Computed values

Within PBEsol, PtPd2In3 (P4/mmm) is found to have a bulk modulus B0 of 145 GPa.
Within HSE06, tetragonal NbZrCu₂ (P4mm) is found to have a bulk modulus B0 of 145 GPa.
cubic Ba₂AlSbO₆ (Fm-3m) was studied in HISS+SOC, where its bulk modulus B0 equals 180 GPa.
Within HSE06, orthorhombic Cr₃Ru (Immm) is found to have a bulk modulus B0 of 304 GPa.
monoclinic Ca₄LaYN₄ (P2/m) was studied in PBEsol, where its bulk modulus B0 equals 52 GPa.
tetragonal RhNi₂AgAl₄ (P4/mmm) was studied in HSE06, where its bulk modulus B0 equals 157 GPa.
K4Ca2Cd2Bi3Sb (Fmm2) was studied in PET-MAD-S 1.6 (machine-learned potential), where its bulk modulus B0 equals 20 GPa.
hexagonal TiNi₂Si (P6₃/mmc) was studied in PET-OMat-S (machine-learned potential), where its bulk modulus B0 equals 186 GPa.
Zr2CuZn (P4/mmm) was studied in HSE12s, where its bulk modulus B0 equals 111 GPa.
Within SevenNet-0 (machine-learned potential), trigonal ZnLaNi₂As₂ (P-3m1) is found to have a bulk modulus B0 of 107 GPa.
Within HSE06, hexagonal BaPt₃Cu₂ (P6/mmm) is found to have a bulk modulus B0 of 129 GPa.
Within HSE06, cubic PtAgZn₂ (Fm-3m) is found to have a bulk modulus B0 of 136 GPa.
Within PBEsol, trigonal Lu₂In₃Ga₃N₈ (P3m1) is found to have a bulk modulus B0 of 145 GPa.
Within PET-OMAD-S (machine-learned potential), tetragonal KLiMgSe₂ (I-4m2) is found to have a bulk modulus B0 of 23 GPa.
BeCd4SeTe4 (R3m) was studied in PET-OMAD-S+D3(BJ) (machine-learned potential), where its bulk modulus B0 equals 49 GPa.
Within PBEsol, hexagonal Ta₂Ti₃C₂N₃ (P-6m2) is found to have a bulk modulus B0 of 282 GPa.